First-principles data

[HSE06@PBE] matlockite-type BaFCl [P4/nmm], +0.8% biaxial strain in the (001) plane: computed direct gap E_g,dir = 6.903 eV
[DFT (PBE)] ScYTa2O8 [C2] (remark: without LO-TO splitting): maximum zone-center phonon frequency (no LO-TO splitting) = 789 cm-1
[rVV10] trigonal Sn3SiC2 [P3m1, no. 156], at p = 2 GPa (remark: doubtful): mean density of states in a window of roughly ±0.2 eV centred on E_F = 0.286 states/eV per atom
[rev-vdW-DF2] cubic BiMnO3 [Pm-3m, no. 221]: E_form = -1.50 eV per atom